Simulation summary

When the etch step (*O)2SiF2 + FNO(g) → (*O)SiF3 + *ONO (FNO breaking the Si-O back bond; once the site has reacted with 1 HF) on hydroxylated α-cristobalite SiO₂(101) (4.9 OH/nm², single silanols) (simulation cell of 1.63 nm²) is calculated with transition-state theory on HSE06-D3(BJ)//r2SCAN+rVV10 with a CCSD(T) cluster correction (remark: r2SCAN+rVV10 missed its lab check on barriers; a lower path may exist), the log10 of the rate of crossing the barrier in s⁻¹ (from the gas at 1 Torr, per free site, 25 °C) is -4.2, the log10 of the rate of crossing the barrier in s⁻¹ (from the gas at 1 Torr, per free site, 250 °C) is -1.9, the log10 of the rate of crossing the barrier in s⁻¹ (from the gas at 1 Torr, per free site, 600 °C) is -0.5, the log10 of the rate constant of crossing the barrier in s⁻¹ (from the adsorbed state, 25 °C) is -0.4, the log10 of the rate constant of crossing the barrier in s⁻¹ (from the adsorbed state, 250 °C) is 4.7 and the log10 of the rate constant of crossing the barrier in s⁻¹ (from the adsorbed state, 600 °C) is 7.4.

We ran transition-state theory with Eckart tunneling on CCSD(T)//ωB97X-D3(BJ) on the silyl-transfer reaction SiH(CH₃)₃ + SiH₄ → CH₃Si(CH₃)₂SiH₃ + H₂ in the gas phase (remark: not checked against measurements) and found that its log10 of the rate constant in cm³ molecule⁻¹ s⁻¹ (100 °C, high-pressure limit) is -57.1, its log10 of the rate constant in cm³ molecule⁻¹ s⁻¹ (200 °C, high-pressure limit) is -47.7, its log10 of the rate constant in cm³ molecule⁻¹ s⁻¹ (300 °C, high-pressure limit) is -41.5 and its log10 of the rate constant in cm³ molecule⁻¹ s⁻¹ (400 °C, high-pressure limit) is -37.1.